DFT results

Crystal; Space group; Case; Functional; Result
monoclinic LaLiO2; P21/c; -; HSE06; theoretical least direct gap 5.47 eV
TiCo3Al2; P-3m1; -; r²SCAN; volume 11.9 Å³ per atom
cubic Al3Cd2S6; I-43m; -; r2SCAN+rVV10; "density 3.11 g/cm³; energy above competing phases 194 meV/atom; cohesive energy 3.85 eV/atom"
tetragonal NiSi5P4; I-4; -; r2SCAN+rVV10; volume 17.7 Å³ per atom
trigonal Al3CdLiSi3O12; P-3; -; HSE06; theoretical band gap 5.72 eV
trigonal AuHf2B3; P-3m1; -; r²SCAN; net magnetic moment 0.00 μB per atom
cubic In2CaO4; Fd-3m; neutral O vacancy (V(O)); r²SCAN; change of the net moment by a vacancy 0.00 μB
Cs9SbTe3; Pm-3m; -; G0W0 from r2SCAN (with r2SCAN's spin-orbit coupling added); "theoretical least direct gap by G0W0 with spin-orbit coupling 1.69 eV; theoretical excess of the least direct gap over the band gap by G0W0 with spin-orbit coupling 0.00 eV"
hexagonal CoTc3; P63/mmc; (30-31)-oriented surface; r²SCAN; surface energy 2.98 J/m²
tetragonal SnZn2S4; I-4; -; HSE06; net magnetic moment 0.00 μB per atom
tetragonal Al3SrGe; P4/mmm; -; r²SCAN; theoretical band gap 0.00 eV
D022 Al3Ti; -; -; r²SCAN; "elongation of the equilibrium shape 1.06; flatness of the equilibrium shape 1; mean surface energy of the equilibrium shape 1.71 J/m²; formation energy of a 5 nm particle -0.214 eV per atom; sphericity of the equilibrium shape 0.92"
cubic La4SiTe3; Pm-3m; -; r2SCAN+rVV10; formation energy -1.60 eV per atom
monoclinic Zn2BeSi3As6; C2; -; DD-RSH-CAM with spin-orbit coupling; theoretical band gap 1.67 eV
orthorhombic In2Zn8O11; Immm; -; r²SCAN; formation energy -1.60 eV per atom
triclinic AlGaAs2O8; P-1; -; r2SCAN+rVV10; "density 5.75 g/cm³; energy above competing phases 19 meV/atom; cohesive energy 4.93 eV/atom"
cubic CoLiO2; Fd-3m; -; r²SCAN; theoretical least direct gap 1.96 eV
hexagonal Ga2W4C3; P63/mmc; -; r²SCAN; net magnetic moment 0.00 μB per atom
triclinic Al4Zn5S11; P1; -; r²SCAN; "shear modulus 32 GPa; Young's modulus 80 GPa"
monoclinic SnCdAg2Se3S; Cm; -; HSE06; theoretical least direct gap 0.82 eV
tetragonal Co3LaKGe3; P4/nmm; -; r2SCAN+rVV10; volume 18.9 Å³ per atom
tetragonal La4BaSi3; I4/mcm; (100)-oriented surface; r²SCAN; surface energy 0.71 J/m²
orthorhombic Mo3N; Amm2; -; r²SCAN; bulk modulus 303 GPa
cubic ReMn31N32; Pm-3m; (101)-oriented surface; r²SCAN; surface energy 1.57 J/m²